Computed values

With GGA-PBEsol, we obtain for Co on Zn's site in wurtzite ZnO (space group P63mc) (neutral, 3 unpaired electrons) (remark: sensitive to a small gap between the defect's levels) a Co–O bond-stretching stiffness for each of the 4 O atoms closest to Co of 5.9 eV/Å².